DFT results

## delafossite AgO2Rh
GGA-PBE results
volume: 13.1 Å³ per atom

## Al3AsP2 [Pmn21, no. 31]
r²SCAN+D3(BJ) results
remark: doubtful
mean electron effective mass: 0.33 electron masses

## AsGaInSb [R3m, no. 160], neutral vacancy on the In sublattice, 28-atom cell
GGA-PBE results
mean outward shift of the defect site's first shell of neighbours: -0.231 Å
largest shift of a host atom: 0.290 Å

## CGe4Si3 [P3m1, no. 156], (11-20) surface, 9.5 Å film
PW91 results
ionization potential: 4.70 eV

## GeIrPd [P4/nmm, no. 129]
SevenNet-l3i5 (machine-learned potential) results
remark: doubtful: the cell is unstable against strain in DFT
shear modulus (Hill average): 18.04 GPa
Young's modulus (Hill average): 51.93 GPa
elastic constant C11: 170.6 GPa
elastic constant C12: 100.1 GPa
elastic constant C13: 124.7 GPa
elastic constant C33: 296.5 GPa

## AlIn2O6Sc [Cm, no. 8]
LDA results
density: 5.788 g/cm³
mean distance to the nearest neighbour: 1.962 Å
lattice constant a: 11.48 Å
lattice constant b: 3.108 Å
lattice constant c: 6.609 Å
β of the conventional cell: 104.6 °

## AsNbPTa [Pc, no. 7], (0 1 0) surface, 14.5 Å film
PET-MAD-S 1.6 (machine-learned potential) results
surface energy: 1.94 J/m²

## Mg2SSe [R3m, no. 160], (11-20) surface, 4.1 Å film
SevenNet-l3i5+D3(BJ) (machine-learned potential) results
surface energy: 0.62 J/m²

## In3GaSe4 [Pm], sheet, 1 layer
HSEsol results
calculated smallest direct gap: 2.471 eV

## AlAs3Ga4P2 [I-4m2, no. 119]
GGA-PBEsol results
lattice constant a: 3.943 Å
lattice constant c: 27.84 Å
density: 4.547 g/cm³
mean distance to the nearest neighbour: 2.402 Å
shortest distance between two atoms: 2.378 Å

## Al2CoCu [P4/mmm, no. 123], (1 1 0) surface, 6.1 Å film
GGA-PBEsol results
density of states within about 0.2 eV of the Fermi level: 0.565 states/eV per atom
spin polarisation near the Fermi level: -9.49 %
largest spin moment on one atom: 0.191 μB

## Mn2SSe [R-3m, no. 166]
optB88-vdW+U results
largest spin moment on one atom: 4.470 μB

## OsPt4 [R-3m, no. 166], neutral vacancy on the Pt sublattice (next to 12 Pt), 35-atom cell, Pt-rich
r²SCAN results
formation energy: 0.91 eV

## N2TiZr [P2/m, no. 10], substitutional Hf impurity at the Zr site (site 3 of 3), 25% Hf
RPBE results
density of states within about 0.4 eV of the Fermi level: 0.379 states/eV per atom

## HfO4Sn [C2/m, no. 12], (1 1 0) surface, 11.3 Å film
HSE06@PBE results
ionization potential: 8.63 eV

## Al3As2P [Cmc21, no. 36]
PBE+D3 results
formation energy: -0.54 eV per atom

## Ga3S4Sb [I4/mmm, no. 139], (1 0 0) surface, 8.2 Å film
SevenNet-0 (machine-learned potential) results
surface energy: -0.09 J/m²

## Al5InP2As3Sb [Cm]
GGA-PBE results
remark: doubtful: it includes the strain energy of another functional's geometry
energy of mixing from In6P2As3Sb and Al6P2As3Sb in the Cm structure: 17.05 meV/atom

## halite (table salt), neutral vacancy on the Cl sublattice, 32-atom cell
GGA-PBEsol results
calculated widest gap near the Fermi level: 3.897 eV
calculated gap between filled and empty levels: 0.329 eV
experimental value: undoped NaCl (Fm-3m): band gap 8.97 eV

## Ba2BiCl2O4Sb [Amm2, no. 38]
WC results
bulk modulus: 47 GPa

## rock salt thallous chloride [Fm-3m, no. 225], neutral vacancy on the Tl sublattice, 32-atom cell, Tl-rich
PET-OMat-S (machine-learned potential) results
formation energy: 1.71 eV

## LiN3Na2O6 [Imm2, no. 44]
r²SCAN0 results
remark: doubtful: it includes the strain energy of another functional's geometry
energy of mixing from NaNO2 and LiNO2 in the Imm2 structure: 10.32 meV/atom

## CaHf2O6Pb [Pmm2, no. 25]
HSE results
calculated band gap: 4.56 eV

## Se4SnTa [P-3m1, no. 164], neutral vacancy on the Se sublattice (next to 3 Ta), 24-atom cell, from the pure elements
PBE+D3(BJ) results
formation energy: 2.62 eV